Computed values

bare Ru(0001), (1-ethyl-1,4-cyclohexadiene)(ethylbenzene)ruthenium adsorbed on a full inhibitor layer of 3-hexyne (bound by hexyne → C6H9* + ½ H2; 3.2 per nm²), 1.57 nm² cell / transition-state theory on r²SCAN+rVV10 (remark: not checked against measurements; with estimated vibrations) / Arrhenius desorption activation energy of the intact molecule at 250 °C 0.68 eV / log10 of the prefactor of molecular desorption in s⁻¹ at 250 °C 19.1 / 150 °C rate constant for desorption as the intact molecule, as log10(k/s⁻¹) 10.9 / 250 °C rate constant for desorption as the intact molecule, as log10(k/s⁻¹) 12.5
amorphous In-Ga-Zn-O (In:Ga:Zn = 3:1:2), In atom (bonded to 6 O; 3.35 Å from the defect) at interstitial H (charge +1; as a hydroxyl; nearest metals Zn at 2.2 Å, Ga at 2.5 Å, In at 2.6 Å, In at 2.9 Å and In at 2.9 Å) / r2SCAN (remark: such values missed their lab check, which had only other elements; a learned potential made the glass) / indium-115 quadrupolar coupling C_Q -70 MHz / asymmetry parameter η of the electric field gradient tensor 0.74